Calculated properties

Hf₂Ta₅Fe₆ (No. 166) by DFT (r2SCAN) => electrons per atom (filled shells, Hf 5d) 3.2, band centre from the Fermi level (filled shells, Hf 5d) -2.19 eV, electrons per atom (filled shells, Ta 5d) 4.1, band centre from the Fermi level (filled shells, Ta 5d) -2.25 eV, electrons per atom (filled shells, Fe 3d) 6.7, band centre from the Fermi level (filled shells, Fe 3d) -2.51 eV
MgPd₁₅In₄ (No. 123) by DFT (r2SCAN) => electrons per atom (filled shells, Pd 4d) 9.4, band centre from the Fermi level (filled shells, Pd 4d) -2.49 eV, electrons per atom (filled shells, In 5s) 1.1, band centre from the Fermi level (filled shells, In 5s) -5.98 eV, electrons per atom (filled shells, In 5p) 1.9, band centre from the Fermi level (filled shells, In 5p) -3.61 eV
Zr₅Ga (No. 65) by DFT (r2SCAN) => electrons per atom (filled shells, Zr 4d) 3.1, band centre from the Fermi level (filled shells, Zr 4d) -1.44 eV, electrons per atom (filled shells, Ga 4s) 1.2, band centre from the Fermi level (filled shells, Ga 4s) -6.70 eV, electrons per atom (filled shells, Ga 4p) 2.5, band centre from the Fermi level (filled shells, Ga 4p) -2.27 eV
TiNbIrPt (No. 47) by DFT (r2SCAN) => electrons per atom (filled shells, Pt 5d) 8.8, band centre from the Fermi level (filled shells, Pt 5d) -4.23 eV
C₁₆H₁₆O₅ (No. 4) by r²SCAN+rVV10 => electrons per atom (filled shells, C 2p) 2.7, band centre from the valence band top (filled shells, C 2p) -5.55 eV, electrons per atom (filled shells, H 1s) 0.6, band centre from the valence band top (filled shells, H 1s) -6.12 eV, electrons per atom (filled shells, O 2p) 4.5, band centre from the valence band top (filled shells, O 2p) -5.35 eV
NaEuMo₂O₈ (No. 82) by DFT (r2SCAN) => electrons per atom (filled shells, O 2p) 4.8, band centre from the valence band top (filled shells, O 2p) -2.14 eV
Ba₂ZnAs₂ (No. 36) by r²SCAN+rVV10 => electrons per atom (filled shells, Ba 5p) 6.0, band centre from the valence band top (filled shells, Ba 5p) -13.44 eV, electrons per atom (filled shells, Zn 3d) 10, band centre from the valence band top (filled shells, Zn 3d) -7.31 eV, electrons per atom (filled shells, As 4s) 1.8, band centre from the valence band top (filled shells, As 4s) -9.99 eV
NiCoSe₄ (No. 14) by DFT (r2SCAN) => electrons per atom (filled shells, Ni 3d) 8.6, band centre from the Fermi level (filled shells, Ni 3d) -2.87 eV, electrons per atom (filled shells, Co 3d) 7.8, band centre from the Fermi level (filled shells, Co 3d) -2.00 eV, electrons per atom (filled shells, Se 4p) 4.3, band centre from the Fermi level (filled shells, Se 4p) -4.44 eV
Sc₂RuSnC (No. 123) by DFT (r2SCAN) => electrons per atom (filled shells, Sn 5p) 3.1, band centre from the Fermi level (filled shells, Sn 5p) -3.19 eV, electrons per atom (filled shells, C 2p) 3.3, band centre from the Fermi level (filled shells, C 2p) -4.15 eV
α′-Eu₂SiO₄ by DFT (r2SCAN) => electrons per atom (filled shells, Eu 5d) 0.8, band centre from the valence band top (filled shells, Eu 5d) -6.77 eV, electrons per atom (filled shells, Eu 4f) 7.0, band centre from the valence band top (filled shells, Eu 4f) -0.43 eV, electrons per atom (filled shells, Si 3p) 0.9, band centre from the valence band top (filled shells, Si 3p) -8.16 eV
MnCoPt2 (P4/mmm) by DFT (r2SCAN) => electrons per atom (filled shells, Mn 3d) 5.5, band centre from the Fermi level (filled shells, Mn 3d) -2.85 eV, electrons per atom (filled shells, Co 3d) 7.6, band centre from the Fermi level (filled shells, Co 3d) -2.69 eV, electrons per atom (filled shells, Pt 5d) 9.1, band centre from the Fermi level (filled shells, Pt 5d) -3.66 eV
Cu₂GeS₃ (No. 43) by DFT (r2SCAN) => electrons per atom (filled shells, Cu 3d) 9.7, band centre from the valence band top (filled shells, Cu 3d) -2.29 eV, electrons per atom (filled shells, Ge 4s) 1.3, band centre from the valence band top (filled shells, Ge 4s) -10.95 eV, electrons per atom (filled shells, Ge 4p) 2.2, electrons per atom (filled shells, S 3p) 4.7
Heusler Co₂HfGa by DFT (r2SCAN) => electrons per atom (filled shells, Ga 4p) 2.6, band centre from the Fermi level (filled shells, Ga 4p) -3.61 eV
Li₈P₂S (No. 71) by DFT (r2SCAN) => electrons per atom (filled shells, P 3p) 5.0, band centre from the valence band top (filled shells, P 3p) -1.56 eV, electrons per atom (filled shells, S 3p) 5.4, band centre from the valence band top (filled shells, S 3p) -3.41 eV
LaHfAuAs₃ (No. 11) by DFT (r2SCAN) => electrons per atom (filled shells, La 5d) 2.0, electrons per atom (filled shells, La 4f) 0.2, band centre from the Fermi level (filled shells, La 4f) -1.48 eV, electrons per atom (filled shells, Hf 5d) 2.9, electrons per atom (filled shells, Au 5d) 9.6, band centre from the Fermi level (filled shells, Au 5d) -4.73 eV
C₈H₁₂Ag₂N₄O₆S (No. 15) by r²SCAN+rVV10 => electrons per atom (filled shells, Ag 4d) 9.8, band centre from the valence band top (filled shells, Ag 4d) -2.29 eV, electrons per atom (filled shells, C 2p) 2.4, band centre from the valence band top (filled shells, C 2p) -5.91 eV, electrons per atom (filled shells, O 2p) 5.0, band centre from the valence band top (filled shells, O 2p) -3.61 eV